{"formula": "CuFe3PtNi", "sg": "Pm", "xc": "GGA-PBEsol", "⟨d⟩ from the Cu site to its 13 NNs [Å]": 2.633}